First-principles data

Formula	Space group	Functional	Theoretical density [g/cm³]	Energy relative to the most stable decomposition products [meV atom⁻¹]
Ba3MoO6	P21/c, monoclinic	r2SCAN+U	5.94	20